- a-SiO2 with an OH site density of 4.1 sites/nm², reaction O-[C4H12NSi]* + Ti(NMe2)4 → O-Ti(NMe2)3* + [C4H12NSi]NMe2 (Ti(NMe2)4 = tetrakis(dimethylamido)titanium) at a full inhibitor layer of bis(dimethylamino)dimethylsilane (bound by SiMe2(NMe2)2 + H* → SiC4H12N* + C2H7N; 2.1 per nm²), less one molecule per cell,, 1.45 nm² supercell: optB88-vdW//r²SCAN+rVV10 (remark: not checked against measurements; a higher saddle may lie on the way; an unconfirmed saddle; one patch of a glass that a learned potential made; the reference layer relaxed to a lower form; the slab has a lower form) transition-state energy referenced to the reactants at infinite separation 0.45 eV, surface reaction barrier starting from the adsorbed state 1.47 eV